Calculated properties

Ti2BeAl in P4/mmm, (102) surface | r2SCAN | surface energy 1.94 J/m²